Q: What does r²SCAN give for Ca2Zn3Al [Cm, monoclinic]?
A: The average Ca-site bond length (16 nearest neighbors) is 3.358 Å.